{"compound": "In4CdP4Se", "space_group": "R3m, no. 160", "method": "WC", "theoretical smallest direct gap [eV]": 0.329}
{"compound": "AlInPAs", "space_group": "P3m1, no. 156", "system": "-4.5% [1-100] uniaxial strain, lateral dimensions fixed", "method": "DFT (PBEsol)", "theoretical smallest direct gap [eV]": 1.163}
{"compound": "LaO2", "space_group": "C2/m, no. 12", "method": "DD-r2SCANH", "theoretical smallest direct gap [eV]": 6.395}
{"compound": "Al2GaScN4", "space_group": "R3m, no. 160", "system": "ε_biax = +2.25% in the (0001) plane", "method": "hybrid DFT (HSE06)", "theoretical smallest direct gap [eV]": 3.705}
{"compound": "MgCa2Te3", "space_group": "Cc, no. 9", "method": "vdW-DF-cx", "theoretical smallest direct gap [eV]": 3.021}
{"compound": "Cs2SeI4", "space_group": "I4/mmm, no. 139", "method": "hybrid DFT (HSE06)", "theoretical smallest direct gap [eV]": 2.655, "shear modulus (Hill average) [GPa]": 3.62, "Young's modulus (Hill average) [GPa]": 9.11, "elastic constant C11 [GPa]": 10.44, "elastic constant C12 [GPa]": 3.28, "elastic constant C13 [GPa]": 4.43}
{"compound": "SnPtS4", "space_group": "P-3m1", "system": "+4.5% uniaxial strain along [1-100]", "method": "DFT-LDA", "theoretical smallest direct gap [eV]": 1.175}
{"compound": "Y2SH4", "space_group": "R-3m, no. 166", "method": "DFT (r2SCAN)", "theoretical smallest direct gap [eV]": 1.700}